DFT results

Q: What does r2SCAN+rVV10 give for an F atom (in F3W; bonded to W) of the adsorbed product of the step WF4* → WF3* + F* (earlier: WF6 dissociates at its bond to F, then the fragment gives F to the face) on bare Mo(110) (coverage 0.89 per nm²) (remark: the product may have lower forms)?
A: The d(F–W) is 1.90 Å and the Δz above the uppermost heavy atom of the adsorbate-free surface is 3.9 Å.